Computed values

crystal; space group; case; method; remark; result
Fm-3m Rh(100) on Fm-3m LiF(100); -; -; r²SCAN+rVV10 with HSE06 band edges; this method failed a lab check: a barrier's change between two metals on one substrate; "n-type Schottky barrier 5.81 eV; p-type Schottky barrier 6.03 eV"
P-4m2 HgCdTe2(001) [zincblende (100)] with a R-3m AgInO2(01-12) overlayer; -; -; r²SCAN+rVV10; -; "work of separation W_sep 0.560 J/m^2; minimum atom–atom distance between film and substrate 2.41 Å; interfacial dipole energy 0.157 eV"
P4_2/mnm SnO2(100) with a P2_1/c Ca3WO6(010) overlayer, lattice match 2; -; -; r²SCAN+rVV10; -; "work of separation W_sep 2.14 J/m^2; minimum atom–atom distance between film and substrate 2.01 Å; interfacial dipole energy -2.38 eV"
P-43m Cu3TaS4(110)/Fm-3m CaF2(110) heterojunction; -; -; r²SCAN+rVV10 with HSE06 band edges; -; "valence band lineup (Cu3TaS4 measured from CaF2) 4.11 eV; conduction band lineup (Cu3TaS4 measured from CaF2) -2.54 eV"
Ge(110) covered by GdSi2; -; -; r²SCAN with HSE06 band edges; 4f levels left out; "n-type Schottky barrier 0.439 eV; p-type Schottky barrier 0.214 eV"
R32 Ni3Se2(01-12) on R-3m LaSb5O12(10-14); -; -; r²SCAN+rVV10 with HSE06 band edges; this method failed a lab check: a barrier's change between two metals on one substrate; "n-type Schottky barrier 1.71 eV; p-type Schottky barrier 3.00 eV"
ZrCuSiP; P4/nmm; (1 1 2) surface plane; r2SCAN; -; work function Φ 4.43 eV
P2_1/c As2Se3(010) with a Pm-3m TmAu(110) overlayer, lattice match 2; -; -; r²SCAN+rVV10; -; "minimum atom–atom distance between film and substrate 2.52 Å; interfacial dipole energy -1.13 eV"
I4/mcm CuAl2(101) on Fddd RuGa2(111), fit 2; -; -; r²SCAN+rVV10 with HSE06 band edges; this method failed a lab check: a barrier's change between two metals on one substrate; "n-type Schottky barrier 0.511 eV; p-type Schottky barrier 0.0783 eV"
Fdd2 Au2O3(100) with an I4_1/amd Sn(100) overlayer; -; -; r²SCAN+rVV10; this method failed a lab check: work of separation; work of separation W_sep 3.24 J/m^2
F-43m GaAs(100) on R-3m CuAlO2(01-12), fit 2; -; -; r²SCAN+rVV10; -; "work of separation W_sep 0.798 J/m^2; minimum atom–atom distance between film and substrate 1.99 Å; interfacial dipole energy 0.648 eV"
Pnma Ni2Si(100) on R-3m YOF(01-12); -; -; r²SCAN+rVV10; this method failed a lab check: work of separation; work of separation W_sep 1.54 J/m^2